First-principles data

Compound, Space group, System, Method, Remark, Bulk modulus K [GPa], measured
InLu2Mg, Fm-3m, -, r²SCAN+rVV10, -, 63, -
fcc Ru, -, -, DFT-r2SCAN, -, 332, "Ru (P63/mmc): bulk modulus 310.6 GPa (single crystal, 298 K, Reuss value from single-crystal elastic constants)"
antifluorite Na2Se, Fm-3m, -, PW91, -, 24, -
Ta2NbP3, P-6, -, PET-OMat-S (machine-learned potential), -, 155, -
Hf2N7Ti5, C2/m, C2/m order with 52% unlike pairs, GFN1-xTB (tight binding), -, 216, -
WPtS2Te2, Cm, -, PET-MAD-S 1.6 (machine-learned potential), -, 51, -
N3Sc2Y, P-3m1, -, SevenNet-l3i5 (machine-learned potential), -, 175, -
ZrMoCS, P3m1, P3m1 order with 50% unlike pairs, PET-MAD-S 1.6 (machine-learned potential), -, 173, -
face-centered cubic Sc, -, -, PET-OMAD-S (machine-learned potential), -, 49, "Sc (α, hcp, P63/mmc): bulk modulus 56.7 GPa (300 K)"
Hg3S2Se, I-4m2, -, DFT (LDA), -, 64, -
As4GaSc3, P3m1, -, MACE-MPA-0 (machine-learned potential), doubtful, 58, -
CdHgTe2, P-4m2, -, DFT-PBEsol, -, 42, -
Al2AsGa2Sb3, Pm, -, MACE-MPA-0 (machine-learned potential), -, 53, -
NbWO5, Pmc21, -, PET-OMAD-S (machine-learned potential), -, 26, -
Ba2Ca2Fe3HgO8, P4/mmm, -, PET-OMat-S (machine-learned potential), -, 67, -
BiO4Y, I4_1/amd, -, DFT-PBE, -, 107, -
MgN2Sn, P3m1, on the lattice of MgGeN2, DFT-PBE, -, 220, -
Al4Sb3As, P-43m, -, DFT-PBEsol, -, 57, -
GaInS2, P6_3mc, -, PBE+D3(BJ), -, 32, -
Ir2NiSi4V, P4/mmm, -, PET-OMat-S (machine-learned potential), -, 207, -
AsIn2P, P3m1, -, DFT (LDA), -, 61, -
Mg6S3SeTe2, Pmm2, -, MACE-MPA-0 (machine-learned potential), -, 47, -
CuH2Li, P4/mmm, -, PET-MAD-S 1.6 (machine-learned potential), -, 81, -
Cs2TiF6, P-3m1, on the lattice of Tl2TiF6, DFT-PBE, -, 39, -